First-principles data

| Crystal | Symmetry | Case | Functional | Calculated band gap [eV] |
|---|---|---|---|---|
| Sb2S5 | C2/c | - | r²SCAN0 | 1.7 |
| BaSrAl2Ga2O8 | P-3 | biaxially strained by +1% in the (0001) plane | HSE06 hybrid DFT | 5.3 |